Calculated properties

compound, case, method, remark, result
amorphous SiO2 with 4.1 OH per nm², "MoO2Cl2 adsorbed on a full inhibitor layer of tris(dimethylamino)(methyl)silane (bound by SiMe(NMe2)3 + H* → SiC5H15N2* + C2H7N; 1.4 per nm²), less one molecule per cell,, 1.45 nm² cell", transition-state theory on rev-vdW-DF2//r2SCAN+rVV10, not checked against measurements; one patch of a glass that a learned potential made; the slab has a lower form; with estimated vibrations, decadic logarithm of the molecular desorption rate constant in s⁻¹ at 250 °C 11.9
clean Mo(110) surface, "MoCl5 adsorbed on a full inhibitor layer of CF3COOH (bound by CF3COOH → C2OF3* + O* + ½ H2; 3.9 per nm²), surface cell area 1.54 nm²", transition-state theory on rev-vdW-DF2//r2SCAN+rVV10, not checked against measurements; with estimated vibrations, decadic logarithm of the molecular desorption rate constant in s⁻¹ at 250 °C 12.8
a-WO3 with 4.1 OH/nm² (W native oxide model), "tricarbonyl(trimethylenemethane)ruthenium adsorbed on a full inhibitor layer of (dimethylamino)trimethylsilane (bound by SiMe3(NMe2) + H* → SiC3H9* + C2H7N; 2.7 per nm²), surface cell area 1.46 nm²", transition-state theory on HSE06-D3(BJ)//r2SCAN+rVV10, not checked against measurements; one patch of a glass that a learned potential made; with estimated vibrations, decadic logarithm of the molecular desorption rate constant in s⁻¹ at 150 °C 12.8
amorphous HfO2 with 6.7 OH per nm², "HfI4 adsorbed on a full inhibitor layer of acetylacetone (enol) (bound by Hacac + OH* → C5H7O2* + H2O; 3.3 per nm²), 1.19 nm² cell", transition-state theory on ωB97M-V//r2SCAN+rVV10, "not checked against measurements; one patch of a glass that a learned potential made; the adsorbed precursor has a lower state, perhaps behind a barrier; with estimated vibrations", decadic logarithm of the molecular desorption rate constant in s⁻¹ at 150 °C 11.1; decadic logarithm of the molecular desorption rate constant in s⁻¹ at 250 °C 12.4
"TiN (100), bare", "tricarbonyl(2,3-dimethylbutadiene)ruthenium adsorbed on a full inhibitor layer of butylphosphonic acid (bound by BuPO3H2 → PC4H10O3* + ½ H2; 5.6 per nm²), less one molecule per cell,, surface cell area 1.78 nm²", transition-state theory on optB88-vdW//r2SCAN+rVV10, not checked against measurements; its electronic state is in doubt; with estimated vibrations, decadic logarithm of the molecular desorption rate constant in s⁻¹ at 150 °C 10.9; decadic logarithm of the molecular desorption rate constant in s⁻¹ at 250 °C 12.3
clean Co(0001) surface, "HfCl4 adsorbed on a full inhibitor layer of 3-hexyne (bound by hexyne → C6H9* + ½ H2; 3.4 per nm²), surface cell area 1.47 nm²", transition-state theory on optB88-vdW//r2SCAN+rVV10, not checked against measurements; with estimated vibrations, decadic logarithm of the molecular desorption rate constant in s⁻¹ at 150 °C 11.4; decadic logarithm of the molecular desorption rate constant in s⁻¹ at 250 °C 12.4; decadic logarithm of the molecular desorption rate constant in s⁻¹ at 350 °C 13.1
amorphous Al2O3 with 7.2 OH/nm², "Mo(CO)6 adsorbed on a full inhibitor layer of 2,2,6,6-tetramethyl-3,5-heptanedione (enol) (bound by Hthd + OH* → C11H19O2* + H2O; 1.8 per nm²), surface cell area 1.11 nm²", transition-state theory on ωB97M-V//r2SCAN+rVV10, not checked against measurements; one patch of a glass that a learned potential made; the slab has a lower form; with estimated vibrations, decadic logarithm of the molecular desorption rate constant in s⁻¹ at 150 °C 12.2; decadic logarithm of the molecular desorption rate constant in s⁻¹ at 250 °C 13.0
"Si0.5Ge0.5(100)-(2×1), with one H on each dimer atom", "SiH2Cl2 adsorbed, 1.22 nm² cell", transition-state theory on ωB97M-V//r2SCAN+rVV10, not checked against measurements; one random arrangement of the alloy, decadic logarithm of the molecular desorption rate constant in s⁻¹ at 150 °C 12.4